{"compound": "Ag5CuSn2", "space_group": "Pmm2, No. 25", "system": "-0.75% uniaxial strain parallel to [100]", "method": "MACE-MPA-0 (machine-learned potential)", "cell volume per atom [Å^3/atom]": 18.6}